Calculated properties

Formula & System & Theory & Shortest bond from adsorbate F to surface Zr [Å] & Maximum change in S–F bond length upon adsorption [Å] \\
\hline
SF6 on the hydroxylated (-111) facet of monoclinic-phase ZrO2 bearing 4.5 bridging OH nm⁻² & 0.75 intact molecules per nm² & r2SCAN+rVV10 & 2.68 & 0.023 \\